DFT results

Within DFT-r2SCAN, Al₂ZnB₂₈ (space group P1) is found to have an energy above hull of 0.0 meV/atom, a cohesive energy of 5.91 eV/atom and a density of 2.89 g/cm³.
Within DFT-HSE06, C₂₄H₂₀N₂O₁₀Pb₂ (space group P1̄) is found to have a calculated band gap of 4.58 eV.